Simulation summary

Al₃Cu (space group C2/m), (010) facet, 6.9 Å film | r2SCAN meta-GGA (remark: doubtful: it includes the strain energy of another functional's geometry) | surface energy per unit area: 1.08 J m-2
MoVGe₄ (space group P2₁/m) | DFT (PBE) | electronic DOS in a window of about ±0.4 eV centered on the Fermi energy: 0.429 states/eV per atom
marcasite-type ruthenium diantimonide, point defect Co_{Ru}, 1 in 8 | DFT (PBEsol) | lattice constant a: 5.921 Å | b lattice parameter: 6.631 Å | cell length c: 3.188 Å | average distance from the dopant site to its 6 nearest neighbors: 2.584 Å | volume change per atom: -0.637 %
Zr2Se3S, sheet | DFT (PBE) | conduction band minimum below the vacuum level: 5.20 eV
Fe2Co3Ni3 (space group P-4m2) | EAM (force field) | single-crystal elastic constant C44: 107.3 GPa | isotropic Poisson ratio (VRH): 0.333
InLiO, (110) film, about 9 Å thick (on the ordered crystal's own axes) | DFT (PBE) | electronic DOS in a window of about ±0.2 eV centered on the Fermi energy: 0.163 states/eV per atom
6R-CaSi2 (space group R-3m), Ga substituting for Si (site 1 of 2), 1 in 16 | r2SCAN meta-GGA | substitution energy E_sub: -0.30 eV
CdZnS₂ (space group Cm) | r2SCAN meta-GGA | mean interatomic distance between cadmium and its 4 nearest neighbouring atoms: 2.543 Å
aluminum (Al), (001) facet, 10.0 Å film | DFT (PBEsol) | mean nearest-neighbour (NN) spacing: 2.838 Å | film thickness t from the outermost nuclear positions: 8.204 Å | shortest interatomic distance: 2.838 Å
SnCuO₂ (space group P4mm) | r2SCAN+D3(BJ) | electronic DOS in a window of about ±0.2 eV centered on the Fermi energy: 0.369 states/eV per atom | mean magnitude of the group velocity on the Fermi surface: 3.847 10⁵ m/s
HgZnSSe (space group P3m1) | PET-MAD-S 1.6 (machine-learned potential) | volume: 24.3 Å³ per atom
MoPt2-type Ni₂V, (110) facet, 4.1 Å film | DFT (PBEsol) | mean nearest-neighbour (NN) spacing: 2.324 Å | film thickness t from the outermost nuclear positions: 1.963 Å | shortest interatomic distance: 2.324 Å
CoMo₂S₄ (space group C2/m), (010) facet, 8.0 Å film | DFT (PBE) | mean nearest-neighbour (NN) spacing: 2.282 Å | film thickness t from the outermost nuclear positions: 6.915 Å | shortest interatomic distance: 2.136 Å
Si₄C₃Ge (space group Cm) | LAK | electronic DOS in a window of about ±0.4 eV centered on the Fermi energy: 0.048 states/eV per atom
Al₂Ga₂InSb₅ (space group R3m), (112̄0) facet, 6.7 Å film | r2SCAN meta-GGA (remark: doubtful: it includes the strain energy of another functional's geometry) | surface energy per unit area: 0.58 J m-2
titanium orthosilicate (TiSiO₄) (space group C2/m) | DFT (PBEsol) | ΔHf: -2.87 eV per atom